Computed values

* VFe2Cu in I-4m2, on the lattice of VCuPd2: DFT (r2SCAN) (remark: doubtful) mean density of states in a window of roughly ±0.2 eV centred on EF 0.707 states/eV per atom, average Fermi velocity 2.858 10⁵ m/s, degree of spin polarisation around EF -32.80 %, largest local spin magnetic moment μ_spin 2.915 μ_B
* rhombohedral GeSi3 in R-3: GFN1-xTB (tight binding) mean density of states in a window of roughly ±0.2 eV centred on EF 0.140 states/eV per atom
* rhombohedral InZnPdBa in R3m: DFT (PBEsol) mean density of states in a window of roughly ±0.2 eV centred on EF 0.560 states/eV per atom, average Fermi velocity 4.642 10⁵ m/s
* cubic Cu5Ti in F-43m: r2SCAN+SOC mean density of states in a window of roughly ±0.2 eV centred on EF 0.664 states/eV per atom
* orthorhombic Ti2HfN2 in Immm: HISS mean density of states in a window of roughly ±0.2 eV centred on EF 0.260 states/eV per atom
* tetragonal AuSrGe3 in I4mm, constrained to the SrAuSn3 lattice: SOGGA mean density of states in a window of roughly ±0.2 eV centred on EF 0.409 states/eV per atom
* rhombohedral SnMgTe2 in R-3m, P = 1.5 GPa: DFT (r2SCAN) mean density of states in a window of roughly ±0.2 eV centred on EF 0.019 states/eV per atom
* orthorhombic TiTaN2 in Pmc21: hybrid DFT (HSE06) mean density of states in a window of roughly ±0.2 eV centred on EF 0.277 states/eV per atom
* rhombohedral GaCuNiLa in R3m: rev-vdW-DF2 mean density of states in a window of roughly ±0.2 eV centred on EF 0.708 states/eV per atom, average Fermi velocity 3.939 10⁵ m/s
* orthorhombic ScSi2 (scandium disilicide) in Cmcm: DFT (r2SCAN) mean density of states in a window of roughly ±0.2 eV centred on EF 0.356 states/eV per atom
* HfVSn in I4/mmm: hybrid DFT (HSE06) mean density of states in a window of roughly ±0.2 eV centred on EF 0.429 states/eV per atom, Hill-averaged shear modulus GH 46.99 GPa, Hill Young's modulus EH 126.8 GPa, elastic stiffness constant C11 153.0 GPa, elastic stiffness constant C12 138.9 GPa, elastic stiffness constant C13 116.4 GPa
* tetragonal Li2Ca3Sr in P4mm: PBEsol+SOC mean density of states in a window of roughly ±0.2 eV centred on EF 1.041 states/eV per atom
* Heusler SnPd2Hf, (001) plane strained biaxially by -1.6%: DFT-LDA mean density of states in a window of roughly ±0.2 eV centred on EF 0.393 states/eV per atom, average Fermi velocity 5.140 10⁵ m/s, energy relative to the unstrained structure -1.260 meV atom⁻¹, mean biaxial stress (tension positive) 0.608 GPa
* tetragonal Al4CuRh3 in P4/mmm: DFT (PBEsol) mean density of states in a window of roughly ±0.2 eV centred on EF 0.226 states/eV per atom, Hill-averaged shear modulus GH 98.94 GPa, Hill Young's modulus EH 252.4 GPa, elastic stiffness constant C11 309.2 GPa, elastic stiffness constant C12 127.5 GPa, elastic stiffness constant C13 137.9 GPa
* D022 NbPd3 in I4/mmm: LDA (VWN) mean density of states in a window of roughly ±0.2 eV centred on EF 0.482 states/eV per atom, average Fermi velocity 4.491 10⁵ m/s
* Ta2WTiC4 in Cmmm: hybrid DFT (HSE06) mean density of states in a window of roughly ±0.2 eV centred on EF 0.249 states/eV per atom
* orthorhombic Ag8CuCo in Cmmm: hybrid DFT (HSE06) (remark: not the ground state) mean density of states in a window of roughly ±0.2 eV centred on EF 0.235 states/eV per atom, degree of spin polarisation around EF 1.03 %, largest local spin magnetic moment μ_spin 2.072 μ_B
* monoclinic In2BNP2 in Cm, uniaxial [001] strain of -2.25%: DFT (PBEsol) mean density of states in a window of roughly ±0.2 eV centred on EF 0.050 states/eV per atom, energy relative to the unstrained structure 2.893 meV atom⁻¹, uniaxial stress (tension positive) -2.433 GPa
* NbWSe4 in P2/m, on the lattice of NbWS4: DFT-LDA mean density of states in a window of roughly ±0.2 eV centred on EF 0.525 states/eV per atom
* tetragonal Cu3Si (tricopper silicide) in I4/mmm: WC mean density of states in a window of roughly ±0.2 eV centred on EF 0.241 states/eV per atom, average Fermi velocity 8.822 10⁵ m/s
* dhcp palladium in P63/mmc, +1.6% strain along the [11-20] axis, no transverse cell relaxation: hybrid DFT (HSE06) mean density of states in a window of roughly ±0.2 eV centred on EF 1.196 states/eV per atom, average Fermi velocity 3.674 10⁵ m/s, energy relative to the unstrained structure -8.873 meV atom⁻¹, uniaxial stress (tension positive) -0.572 GPa
* hexagonal InZr4SiN2 in P-6m2: DFT (PBEsol) mean density of states in a window of roughly ±0.2 eV centred on EF 0.407 states/eV per atom
* orthorhombic AlRuTa in Imma: hybrid DFT (HSE06) mean density of states in a window of roughly ±0.2 eV centred on EF 0.558 states/eV per atom
* tetragonal GaZnHf4 in I422: DFT (r2SCAN) mean density of states in a window of roughly ±0.2 eV centred on EF 0.956 states/eV per atom, direction-averaged ωp 3.415 eV, Drude ħω_p (ab-plane component) 2.614 eV, unscreened plasma frequency along c 4.618 eV, direction-averaged ρλ 14.34 10⁻¹⁶ Ω m², product of resistivity and electron mean free path in the ab plane 20.87 10⁻¹⁶ Ω m²